Simulation summary

crystal, symmetry, theory, E_f [eV per atom]
Na4CuAgAs2, "C2/m, No. 12", DFT-r2SCAN, -0.47
La2Rh4Sn3Sb, P-4m2, DFT-r2SCAN, -0.84
BaNi9As5, P63/mmc, DFT-r2SCAN, -0.48
Sr2Ta2O5N, P4/mmm, DFT-r2SCAN, -2.93
Ca2CuAg, "P21/m, No. 11", DFT-r2SCAN, -0.19
La3Ni4, "Immm, No. 71", DFT-r2SCAN, -0.26
C6H3N5O6, Pca21, r²SCAN+rVV10, 0.01
La3Al2Sn4, C2/m, DFT-r2SCAN, -0.64
K2USn2S6, C2/m, r²SCAN+rVV10, -1.13
Cs2RuP4O13, "P-1, No. 2", DFT-r2SCAN, -2.21
Rh5Ir6Zn, "Immm, No. 71", DFT-r2SCAN, -0.03
SrAgSBr, "R-3m, No. 166", r²SCAN+rVV10, -1.54